{"formula": "antiferrodistortive TiSrO3", "xc": "r²SCAN", "energy of formation [eV per atom]": -3.48, "measured": "TiSrO3 (Pm-3m): formation enthalpy = -1672.4 kJ/mol (298 K)"}
{"formula": "AlBNP", "sg": "P-6m2, #187", "case": "aluminum-site titanium, under +1.5% of biaxial strain in the (0001) plane (on the ordered crystal's own axes), 25% Ti", "xc": "PBE+D3(BJ)", "lattice constant a [Å]": 3.208, "lattice constant c [Å]": 6.113, "mean distance from the doped site to its 3 nearest neighbours [Å]": 1.899, "change in volume per atom [%]": -5.182}
{"formula": "Mo2NbTaO8", "sg": "P-1, #2", "xc": "GGA-PBE", "energy of formation [eV per atom]": -2.07}
{"formula": "Mo2WCrO12", "sg": "P1, #1", "xc": "PET-OMat-S (machine-learned potential)", "bulk modulus [GPa]": 65}
{"formula": "Ca3GeO", "sg": "Imma, #74", "xc": "GGA-PBEsol", "bulk modulus [GPa]": 62}
{"formula": "1T-Nb2CS2", "xc": "PBE+D3(BJ)", "energy of formation [eV per atom]": -1.03}
{"formula": "CuO", "sg": "P4_2/mmc, #131", "xc": "PBE+D3(BJ)", "theoretical band gap [eV]": 0.00}
{"formula": "Al5InN6", "sg": "Cm, #8", "case": "neutral nitrogen vacancy (site 6 of 6), 36-atom cell", "xc": "r²SCAN", "mean outward shift of the defect site's first shell of neighbours [Å]": -0.031, "largest shift of a host atom [Å]": 0.434}
{"formula": "Re2C(10-10)", "sg": "P6_3/mmc, #194", "case": "9.9 Å film", "xc": "r²SCAN", "surface energy [J/m²]": 3.85}
{"formula": "Bi3SbSeTe5", "sg": "Cm", "case": "(010) surface, 8.6 Å film", "xc": "GGA-PBE", "ionization potential [eV]": 4.99}
{"formula": "wurtzite ZnSe", "sg": "P63mc", "case": "neutral Zn vacancy, 36-atom cell", "xc": "GGA-PBEsol", "remark": "doubtful", "net spin moment of the cell [μB]": 0.475, "largest spin moment on one atom [μB]": 0.052}
{"formula": "HfZr2TiO8", "sg": "P-42m", "case": "neutral Zr vacancy, 24-atom cell, from the pure elements", "xc": "SevenNet-l3i5 (machine-learned potential)", "defect formation energy [eV]": 15.65}
{"formula": "Pd2LaSb2(100)", "sg": "P4/nmm, #129", "case": "4.7 Å film", "xc": "r²SCAN", "work function [eV]": 4.39}
{"formula": "beta-LiAsSe2(010)", "case": "8.1 Å film", "xc": "PW91", "ionization potential [eV]": 5.29}
{"formula": "Bi2Sb2Se3Te3", "sg": "Cm", "case": "(010) surface, 6.3 Å film", "xc": "GGA-PBE", "surface energy [J/m²]": 0.38}
{"formula": "InSc4N5(100)", "sg": "C2/m, #12", "case": "4.6 Å film", "xc": "r²SCAN", "surface energy [J/m²]": 3.50}
{"formula": "CuScSi(10-10)", "sg": "P-62m, #189", "case": "5.5 Å film", "xc": "PW91", "density of states within about 0.2 eV of the Fermi level [states/eV per atom]": 0.464}
{"formula": "α-Ga2O3(0001)", "case": "9.0 Å film", "xc": "GGA-PBE", "theoretical band gap [eV]": 2.89, "measured": "bulk Ga2O3 (α, corundum, R-3c): band gap = 5.1 eV"}
{"formula": "LuNaO2", "sg": "I4_1/amd, #141", "xc": "GGA-PBE", "energy of formation [eV per atom]": -2.86}
{"formula": "AlGaN2(11-20)", "sg": "P3m1, #156", "case": "4.8 Å film", "xc": "HSE06@PBE", "theoretical smallest direct gap [eV]": 2.706}
{"formula": "Sc4Y3N7", "sg": "R3m, #160", "case": "scandium-site aluminum (site 2 of 4), 1 in 12", "xc": "r²SCAN", "lattice constant a [Å]": 3.295, "lattice constant c [Å]": 56.43, "mean distance from the doped site to its 6 nearest neighbours [Å]": 2.226, "change in volume per atom [%]": -1.046}
{"formula": "NiZnAl2", "sg": "P21/m", "xc": "GGA-PBE", "remark": "without LO-TO splitting", "top optical phonon [cm⁻¹]": 324}
{"formula": "Cd2Mg2Se3Te", "sg": "P3m1, #156", "case": "neutral magnesium vacancy (next to 4 Se), 32-atom cell", "xc": "GGA-PBE", "mean outward shift of the defect site's first shell of neighbours [Å]": 0.066, "largest shift of a host atom [Å]": 0.211}
{"formula": "MoP4(001)", "sg": "C2/c, #15", "case": "10.8 Å film", "xc": "GGA-PBEsol", "mean distance to the nearest neighbour [Å]": 2.221, "distance between the film's outermost nuclei [Å]": 9.115, "shortest distance between two atoms [Å]": 2.182}
{"formula": "Nb4Ta2CN2", "sg": "C2, #5", "xc": "PET-OMat-S (machine-learned potential)", "energy of formation [eV per atom]": -0.77}
{"formula": "Sc4S3Se3", "case": "scandium-site tin (next to 4 S and 2 Se) in a sheet, 1 in 8", "xc": "GGA-PBE", "lattice constant a [Å]": 3.842, "lattice constant b [Å]": 6.625, "height between the outermost atoms [Å]": 6.387, "mean distance from the doped site to its 6 nearest neighbours [Å]": 2.828, "change in area per atom [%]": 1.384}
{"formula": "ferroelectric orthorhombic ZrO2(100)", "case": "7.9 Å film", "xc": "rigid-ion Morse (force field)", "surface energy [J/m²]": 2.10, "measured": "ZrO2 (monoclinic, P21/c): mean surface energy = 3.4 J/m² (surface enthalpy, anhydrous surface, averaged over facets, calorimetry on nanoparticles)"}
{"formula": "Li4AlGa3C4", "sg": "P-43m", "xc": "PET-OMAD-S (machine-learned potential)", "volume [Å³ per atom]": 10.0}
{"formula": "Sn3Pt2(0001)", "sg": "P6_3/mmc, #194", "case": "19.5 Å film", "xc": "GGA-PBEsol", "mean distance to the nearest neighbour [Å]": 2.719, "distance between the film's outermost nuclei [Å]": 17.58, "shortest distance between two atoms [Å]": 2.678}
{"formula": "half-Heusler AgMgSb(110)", "case": "6.9 Å film", "xc": "PBE+D3(BJ)", "remark": "doubtful: it includes the strain energy of another functional's geometry", "surface energy [J/m²]": 1.00}
{"formula": "RuWN", "sg": "P4/nmm, #129", "case": "nitrogen-site carbon, 12.5% C", "xc": "GGA-PBE", "lattice constant a [Å]": 2.837, "lattice constant c [Å]": 8.782, "mean distance from the doped site to its 5 nearest neighbours [Å]": 2.060, "change in volume per atom [%]": 0.735}
{"formula": "FeAsS(010)", "sg": "P2_1/c, #14", "case": "8.4 Å film", "xc": "GGA-PBEsol", "remark": "doubtful", "mean distance to the nearest neighbour [Å]": 2.183, "distance between the film's outermost nuclei [Å]": 7.155, "shortest distance between two atoms [Å]": 2.082}